Simulation summary

With MS0, we obtain for the (100) surface of Ag2ZnSiO4 in I-4 (7.4 Å film) a theoretical E<sub>g</sub> (direct) of 1.019 eV.
With SG4, we obtain for Sb substituting for S (site 3 of 3) in Rb2Ag4S3 in C2/m (1 in 12) (remark: doubtful: it includes the strain energy of another functional's geometry) a ΔE<sub>sub</sub> of 1.7 eV.